DFT results

crystal & symmetry & case & functional & remark & result \\
\hline
TaTiAl & P4/nmm & - & AM05 & doubtful: it includes the strain energy of another functional's geometry & ΔH$_f$ -0.12 eV/atom \\
CoTa$_2$P & Amm2 & - & DFT-PBEsol & - & B$_0$ 252 GPa \\
In$_2$YCsI$_6$ & R3 & - & DFT (LDA) & - & calculated E$_{gap}$ 1.85 eV \\
PdPt$_2$Co & P-1 & - & EAM (force field) & - & average volume per atom 13.9 Å³ per atom \\
In$_4$Pt$_4$CdMg$_3$ & P-43m & - & r²SCAN+rVV10+SOC & - & ΔH$_f$ -0.57 eV/atom \\
Na2AcLuS4 & P2/m & on the lattice of Na2AcLuSe4 & DFT-r2SCAN & - & wavenumber of the lowest-lying optical phonon at the Brillouin zone centre (negative if imaginary) 21.77 1/cm \\
InSc$_6$N$_7$ & R-3 & - & DFT (LDA) & doubtful: it includes the strain energy of another functional's geometry & ΔH$_f$ -2.22 eV/atom \\
Ba$_4$SeTe$_3$ & Cmmm & biaxially strained by -0.8% in the (001) plane & DFT-HSE06 & - & calculated minimum direct band gap 2.377 eV \\
KH2I & Pmmn & - & DFT (LDA) & - & electron band mass 0.46 m₀ \\
MgZn3Se3Te & Amm2 & +1.5% biaxial strain in the (001) plane & DFT-r2SCAN & - & wavenumber of the lowest-lying optical phonon at the Brillouin zone centre (negative if imaginary) 51.45 1/cm; average electronic part of the relative permittivity 6.172; mean long-wavelength refractive index 2.484 \\
CdCu & Pnma & at the lattice parameters of PdCd & DFT-r2SCAN & - & mean nearest-neighbour (NN) spacing 2.729 Å; average nearest-neighbor distance at the 12-coordinate Cu site 2.880 Å \\
Ti4WIr3 & I4/mmm & - & PET-OMat-S (machine-learned potential) & - & single-crystal elastic constant C44 95.85 GPa; Poisson's ratio (Voigt–Reuss–Hill average) 0.319; polycrystalline longitudinal sound velocity 5.040 km/s; aggregate shear-wave velocity V$_S$ 2.598 km/s; Debye temperature (elastic) 349.6 K \\
AlInCu$_2$Pd$_2$Ti$_2$ & P-4m2 & - & DFT-PBEsol & - & ΔH$_f$ -0.48 eV/atom \\
InCo$_2$B$_2$ & Cmmm & - & DFT-HSE06 & - & N(E) within ~0.4 eV of E$_F$ 0.312 states/eV per atom; arithmetic mean of the Voigt and Reuss shear moduli 76.20 GPa; aggregate Young's modulus Y (VRH) 203.2 GPa; highest Gamma-point phonon wavenumber of the calculated cell 886.3 1/cm; Poisson's ratio (Voigt–Reuss–Hill average) 0.333; polycrystalline longitudinal sound velocity 6.011 km/s \\
PtRu$_2$ & P-62m & - & DFT-PBEsol & - & ab-plane electron-phonon resistivity at 300 K 25.50 uOhm cm; phonon-limited resistivity along the c axis at 300 K 18.86 uOhm cm; EPC constant λ 0.633; mean free path l$_e$ of conduction electrons at 300 K 3.152 nm \\
PbLi$_4$Sb$_2$ & R-3m & - & SCAN+rVV10 & doubtful: the cell isn't fully relaxed & calculated minimum direct band gap 1.160 eV \\
AlW & P4/nmm & - & DFT-PBEsol & - & N(E) within ~0.2 eV of E$_F$ 0.467 states/eV per atom; Fermi-surface average of v$_F$ 4.326 10⁵ m/s; arithmetic mean of the Voigt and Reuss shear moduli 115.5 GPa; aggregate Young's modulus Y (VRH) 289.7 GPa; single-crystal elastic constant C11 311.1 GPa; single-crystal elastic constant C12 142.6 GPa \\
InCu$_5$F$_8$ & I-4 & - & HISS & doubtful & calculated E$_{gap}$ 2.55 eV \\
GaNiFeNb & I-4m2 & - & DFT-r2SCAN & - & average volume per atom 13.2 Å³ per atom \\
Cd$_2$KBO$_3$BrCl & R3 & - & DFT-r2SCAN & - & ΔH$_f$ -1.83 eV/atom \\
Cd$_3$ZnBa & I4mm & - & DFT-PBEsol & - & B$_0$ 44 GPa \\
CuIrRuNb & Pmmm & - & MACE-MPA-0 (machine-learned potential) & - & average volume per atom 14.4 Å³ per atom \\
NiCo$_4$ & I4/m & - & PET-OMat-S (machine-learned potential) & - & B$_0$ 169 GPa \\
In$_2$AlAs$_2$Bi & Cm & - & DFT-r2SCAN & - & ρ 5.804 g/cm³; mean nearest-neighbour (NN) spacing 2.583 Å; lattice parameter a 14.47 Å; unit-cell edge length b 4.341 Å; lattice parameter c 6.179 Å; β (conventional cell) 114.8 degrees \\